1. GaAs (gallium arsenide), vacancy-S pair (Va(Ga)–S(As)), most stable configuration of each charge state: HSE V_rel (q = -1, EF = VBM) -15.3 Å^3, relaxation volume in charge state -1 with the Fermi level at the conduction band minimum -34.1 Å^3, minimum dE_f/dε over defect orientations for biaxial tensile strain in the (001) plane, q = -1, EF at the VBM 58 meV/%, upper bound over defect orientations of the formation energy change per unit tensile biaxial strain in the (001) plane, charge -1, Fermi level at VBM 90 meV/%, strain derivative of the defect formation energy for uniaxial stress along [110] (tensile strain positive), charge state -1, EF at the VBM, minimum over defect orientations 15 meV/%, formation energy change per unit tensile strain under [110] uniaxial stress, highest value over orientations, q = -1, EF at the valence band maximum 73 meV/%
2. β-gallium oxide (#12), Ga-site Mo, charge +2, spin 1/2, on the Ga site with 6 O at a mean 2.00 Å, about Cs symmetry, nucleus: O with 3 Ga at 1.91 to 2.11 Å and 1 Mo at 2.09 Å, 2.09 Å from the atom with the most spin, mean of 2 alike: HSE smallest-magnitude principal value of the ¹⁷O hyperfine tensor 3.07 MHz, principal component of A(¹⁷O) with the second-largest magnitude 3.78 MHz, ¹⁷O A-tensor eigenvalue of largest magnitude -6.94 MHz, core contribution to the ¹⁷O Fermi contact term 1.47 MHz
3. GaN (gallium nitride), In-Ca pair (In(Ga)–Ca(Ga)), charge 0, spin 1/2, about C1 symmetry, nucleus: Ga with 4 N at 1.93 to 1.96 Å, 1.96 Å from the atom with the most spin: HSE ⁶⁹Ga quadrupole coupling constant 21.7 MHz, electric field gradient asymmetry parameter 0.26, net unpaired spin inside the atomic Voronoi polyhedron -0.008 electrons, s contribution to the site's PAW-sphere spin magnetisation -0.005 electrons, integrated p spin density inside the atomic PAW sphere -0.012 electrons, d contribution to the site's PAW-sphere spin magnetisation 0.008 electrons
4. hydroxylated monoclinic HfO2(-111), with 2.3 terminal OH and 2.3 bridging OH per nm², Cl atom (in Cl4W; bonded to W, and to Hf of the surface; Cl-W 2.44 Å, Cl-surface Hf 2.73 Å; one of 2 alike) of the adsorbed product of the step O-H* + WCl5 → O-WCl4* + HCl, coverage 0.76 per nm²: r2SCAN+rVV10 (remark: the product may have lower forms) height h above the top non-H atom of the adsorbate-free slab 0.5 Å
5. Sc,Mo co-doped antipolar orthorhombic Pbca HfO2 with 6.25% Sc and 3.12% Mo on the cation sites, zero stress, one Hf29Sc2MoO64 special quasirandom structure (SQS): r2SCAN+rVV10 (remark: not checked against measurements) ΔE relative to the polar Pca2_1 phase -16.7 meV per formula unit
6. tin cluster (n = 2) on a bare RuO2(110) substrate, most favorable stacked or standing-up configuration: GGA-PBEsol (remark: the slab's magnetism may be an artefact) min. d(Sn–Sn), intracluster 2.78 Å, shortest interatomic distance to O in the surface 2.04 Å, overall charge state of the cluster from Bader charge analysis 1.16 e, ms of the cluster (Hirshfeld, net) 1.7 μB, adhesion energy relative to the free cluster frozen in its supported geometry (positive = bound) 2.17 eV
7. a-Ga-Zn-O (cation ratio Ga:Zn = 2:1), O vacancy (charge +1; the missing O was bonded to 2 Ga and 1 Zn; nearest metals Ga at 1.9 Å, Zn at 2.5 Å, Zn at 2.9 Å, Ga at 3.2 Å and Ga at 3.5 Å): r²SCAN (remark: not checked against measurements; a learned potential made the glass; this form is never the stable one in HSE06) overall ESR hyperfine broadening from In, Ga and H nuclei (standard deviation σ) 111.3 mT, root-mean-square width of the entire electron spin resonance spectrum arising from indium, gallium and hydrogen hyperfine interactions (neglecting the nucleus that broadens it most) 10.8 mT, participation ratio P of the spin distribution (~170-atom cell, whole cell = 1) 0.027
8. bare Ti(0001), ordered monolayer of the thiol C10H5F17S (R-SH → RS* + ½ H2, R = 1H,1H,2H,2H-perfluorodecyl), 2.25 molecules per nm², 1 per cell: optB88-vdW on rev-vdW-DF2 geometries (remark: this kind of calculation missed its lab check; r2SCAN+rVV10's magnetism here may be an artefact; such changes were mostly too negative; noisy by about 0.05 eV; without spin, though the layer may be magnetic) work function shift relative to the uncoated surface -0.77 eV
9. hexagonal NbSi2 (niobium disilicide) (#180): PBEsol on r2SCAN geometries E_f -0.66 eV per atom [experiment: formation enthalpy = -138.1 kJ/mol, or -0.4771 eV/atom (hexagonal, 298 K)]
10. a-In-Zn-O (cation ratio In:Zn = 2:1), In atom (neighbours O at 2.09, 2.14, 2.21 and 2.23 Å; H at 2.14 Å; nearest metal In at 3.17 Å; 1.76 Å from the defect) at an O vacancy with one H 3.1 Å away (charge 0; as H on metal; the missing O was bonded to 3 In and 1 Zn; the metals nearest to the vacant site are In at 1.8 Å, In at 2.2 Å, In at 2.2 Å, In at 3.4 Å and In at 3.5 Å): HSE06 on r2SCAN geometries (remark: a learned potential made the glass; the structure isn't a minimum in HSE06; this form is never the stable one in HSE06) atomic s spin population ρs in the PAW sphere 0.049 electrons, p component of the local spin magnetization in the PAW sphere 0.042 electrons, net spin of d character in the atom's projector augmented-wave sphere 0.012 electrons
11. α-cristobalite SiO2(101) with 4.9 single Si-OH groups per nm², reaction O-VO(OiPr)2* + H2O → O-V(OH)2(OiPr)2* (addition across a double bond; following O-H* + VO(OiPr)3 → O-VO(OiPr)2* + iPrOH; the grafted V is bonded to one O of the surface), slab model with a 1.63 nm² lateral cell: transition-state theory on RPBE//r2SCAN+rVV10 (remark: not checked against measurements; a higher saddle may lie on the way) decadic logarithm of the rate per available site in 1/s, from the gas phase over the barrier, at 1 Torr and 100 °C -11.6, decadic logarithm of the rate per available site in 1/s, from the gas phase over the barrier, at 1 Torr and 200 °C -9.0, decadic logarithm of the rate per available site in 1/s, from the gas phase over the barrier, at 1 Torr and 300 °C -7.2, decadic logarithm of the rate per available site in 1/s, from the gas phase over the barrier, at 1 Torr and 400 °C -6.0, log10 k (s⁻¹) for barrier crossing from the adsorbed state, 100 °C -5.1, log10 k (s⁻¹) for barrier crossing from the adsorbed state, 200 °C -1.6
12. monoclinic zirconia (#14), vacancy-Si pair (Va(O)–Si(Zr)), charge +1, spin 1/2, on the O site with 3 Zr at a mean 2.09 Å, about C1 symmetry, nucleus: Zr with 6 O at 2.04 to 2.35 Å, 3.82 Å from the atom with the most spin: DD-PBE0 on HSE06 geometries (remark: not checked against measurements; this charge is never the stable one) quadrupole interaction constant eQV_zz/h for zirconium-91 -59.6 MHz
13. gas-phase oxidative addition Rh(MeCp) + CH3CH2I → Rh(C2H5)(MeCp)I: collision theory for hard spheres 5 Å across (remark: not checked against measurements; no saddle was found, and the real rate may be far lower; needs a change of spin, so may be far slower; another path, which needs no crossing of spins, may set the rate; may be far slower at low pressure; backside and radical paths weren't searched) upper-bound log10 k_inf (singlet pathway, T = 100 °C, k_inf in cm3 molecule-1 s-1) -9.6, upper-bound log10 k_inf (singlet pathway, T = 200 °C, k_inf in cm3 molecule-1 s-1) -9.6, upper-bound log10 k_inf (singlet pathway, T = 300 °C, k_inf in cm3 molecule-1 s-1) -9.5, upper-bound log10 k_inf (singlet pathway, T = 400 °C, k_inf in cm3 molecule-1 s-1) -9.5
14. reaction Ir(hfac)(CO)2* + O* → Ir(CF3C(O)CC(CF3)O)(CO)2* + OH* on Ir(111) precovered with 5.0 O per nm², 1.61 nm² cell, hfac: hexafluoroacetylacetonate: RPBE//rev-vdW-DF2 (remark: the clean surface's cell may differ in width) ΔETS relative to the clean surface (gas-phase reference for both) 1.44 eV
15. β-Si3N4(0001) with 6.0 NH2 and 6.0 NH per nm², after 4.0 exchanges per nm² of NH2 for Cl, one impact of a neutral 25 eV Ar atom, incident along the normal, aimed at a point 0.1 Å from the highest Si atom, on a line that passes 0.53 Å from H 0.8 Å above the top and 0.93 Å from N at the top, slab at 0 K, depths below the host's highest atom, negative above it: r2SCAN molecular dynamics (remark: one trajectory, not a mean) projectile dNN (t = 35 fs) 2.17 Å, projectile dNN (t = 46.2 fs) 1.91 Å, projectile dNN (t = 92.8 fs) 1.86 Å, projectile dNN (t = 107.6 fs) 2.58 Å, projectile dNN (t = 120.8 fs) 2.79 Å, projectile dNN (t = 146.6 fs) 3.82 Å
16. parallel bilayer of H-WTe2 on PtS2 midway between AbC AbA and AbC BcB stacking, stacking notation starts at the bottom, capitals mark anions, common in-plane lattice imposed on the layers: rev-vdW-DF2 (remark: not checked against measurements) potential step ΔV (upper minus lower vacuum) 357.0 mV
17. amorphous Ga-Zn oxide (Ga:Zn = 1:2), Zn atom (bonded to 4 O at 1.90 to 2.09 Å), defect-free, quenched sample 7: r2SCAN with semicore states (remark: such values missed their lab check; a learned potential made the glass) zinc-67 quadrupolar coupling C_Q 38.8 MHz
18. Si(001)-(2×1):H, reaction GeH3SiH3(g) + H* → SiH3* + GeH4(g) (exchange with a surface group; the molecule's Si atom gives one of its own H atoms to the leaving group, and takes the surface's) at a surface Ge atom next to Si, simulation box cross-sectional area: 2.36 nm2: RPBE//r2SCAN+rVV10 (remark: not checked against measurements) barrier height ΔE‡ referenced to the adsorbed reactant state 1.61 eV, energy of the transition state with respect to the infinitely separated reactants 1.99 eV, Ea,rev (from adsorbed products) 1.93 eV, overall barrier for reaction and desorption, taken as the largest uphill energy difference from any earlier to any later state 1.99 eV
19. Ge(111), with one F on each top Ge atom, etch step (*Ge)GeF3 + H2O(g) → *GeH + GeF3(OH)(g) (H2O breaking the last Ge-Ge back bond; once the site has reacted with 2 F2), 1.25 nm² cell: HSE06-D3(BJ)//r2SCAN+rVV10 (remark: an adsorbed atom starts beneath the surface; its k-points omit Γ, so the gap may be too wide) calculated initial thin-slab band gap including surface states 1.85 eV, slab valence band maximum (VBM) including surface states, relative to vacuum, before reaction -7.97 eV, energy of the lowest unoccupied state of the initial slab, referenced to vacuum -6.12 eV
20. Ti adatom on Si/Ti-terminated C54 TiSi2(100), no reconstruction, a < b < c axis convention: r²SCAN (remark: this method missed its lab check on pure metals' adatoms; a lower path may exist; may depend on the cell's size; uses lower magnetic states in which it wasn't relaxed; this ideal face wouldn't be stable in equilibrium; the path runs obliquely to this direction) Em⊥, migration barrier perpendicular to the [0-11] direction 2.07 eV, hopping barrier across [0-11] measured from the deepest metastable state on the hop path 0.71 eV
21. reaction Cu(hfac)(cod)* → Cu(hfac)* + cod* on Al/Cu-terminated θ-CuAl2(101), cod: 1,5-cyclooctadiene, hfac: hexafluoroacetylacetonate: r2SCAN+rVV10//rev-vdW-DF2 (remark: the same calculation in rev-vdW-DF2 missed its lab check; it probably has a faster way to split) Ea from the adsorbed reactant 0.58 eV, TS energy vs. gas-phase reactant -2.27 eV
22. aqueous ring-opening hydrolysis of Si(NH2)2NH(SiH2NH)3 (a cluster representing silicon nitride) via H3PO4-assisted Si–N cleavage at Si(NH2)2-NH, 3 additional explicit water molecules, 1 M etchant, associative mechanism: ωB97M-V/SMD//B3LYP-D4 (remark: this method missed its lab check) ΔGRC relative to isolated reactants (T = 25 °C) -7.8 kJ/mol, ΔG of TS1 for Si-O bond formation at 25 °C with respect to the separate reactants 21.8 kJ/mol, ΔG(INT1, adduct) at 25 °C relative to separated reactants -30.1 kJ/mol, TS2 free energy vs. free reactants (2 H transfers, 25 °C) -16.2 kJ/mol, Gibbs free energy change from the separated reactants to the second intermediate, an adduct, at 25 °C -49.3 kJ/mol, Gibbs energy of the third activated complex (Si-O bond forming) minus the summed Gibbs energies of the individual reactants at 25 °C -5.4 kJ/mol
23. a-In-Ga-O (cation ratio In:Ga = 1:2), O atom (bonded to 3 Ga; 2.60 Å from the defect) at interstitial H (charge -1; as a hydroxyl; nearest metals Ga at 2.4 Å, Ga at 2.6 Å, In at 2.7 Å, Ga at 2.9 Å and In at 2.9 Å): LAK on r2SCAN geometries (remark: such values missed their lab check; a learned potential made the glass; metals trap two of the electrons, and in HSE06 such forms are almost never as stable as charge +1; includes a lasting rearrangement of the glass) ¹⁷O quadrupole coupling constant (C_Q) 5.74 MHz
24. interstitial O near the interface of SiO2 on 4H-SiC(11-20), 0.0 Å into the amorphous SiO2 from interface 1, bonded to 3 Si at charge +2, bonded to 2 Si at charge -2: TASK (remark: one site in one model; includes a wider rearrangement of the stack; the defect moves or rebonds away from this site; its depth differs with its charge; the same calculation in HSE06 missed its lab check) effective U for charge state +1 0.10 eV, effective U for charge state 0 1.57 eV